First-principles data

According to MACE-MPA-0 (machine-learned potential), CsMgAuSeS (space group C2/m) has a transverse speed of sound in a polycrystal of 1.154 km/s and an elastic Debye temperature of 122.7 K.